Calculated properties

| Crystal | Functional | Remark | Result |
|---|---|---|---|
| intragranular diffusion of O in bulk Ir | GGA-PBEsol | the same calculation in r2SCAN missed its lab check | total activation energy for diffusion 2.65 eV |
| Cu diffusion in bulk fcc Rh | GGA-PBEsol | the same calculation in r2SCAN missed its lab check | total activation energy for diffusion 3.78 eV |
| Ga diffusion along the Σ7 (21-30)[0001] symmetric tilt grain boundary in hcp Ru | r²SCAN | this method missed its lab check; may depend on the cell's width | activation energy Q for diffusion parallel to [0001], incl. any defect formation 2.39 eV; minimum activation energy over directions, referenced to bulk diffusion -2.27 eV; Qgb − Qv + E_seg (minimum over directions, E_seg < 0 for segregation) -3.15 eV |